Simulation summary

Si(111), with one H on each top Si atom, etch step (*Si)Si(OH)3 + H2O(g) → *SiH + Si(OH)4(g) (H2O breaking the last Si-Si back bond; once the site has reacted with 2 H2O), 1.15 nm² cell / HSE06-D3(BJ)//r2SCAN+rVV10 (remark: its k-points omit Γ, so the gap may be too wide; may include the relief of strain in an etched pit) / calculated Eg (thin slab with surface states, after the step, any gaseous product desorbed) 1.93 eV / vacuum-aligned highest occupied level of the product slab, free of gaseous products -5.30 eV / vacuum-aligned lowest unoccupied level of the product slab, free of gaseous products -3.38 eV
H-covered 4H-SiC(0001), neutral As atom on Si's site, 0.98 nm² cell / HSE06-D3(BJ)//r2SCAN+rVV10 (remark: its k-points omit Γ, so the gap may be too wide) / calculated gap of the thin slab with its surface states (with As in the top atomic layer, without that site's H) 3.67 eV / highest occupied level of the slab (with As in the top atomic layer, without that site's H, relative to vacuum) -6.57 eV / lowest unoccupied level of the slab (with As in the top atomic layer, without that site's H, relative to vacuum) -2.90 eV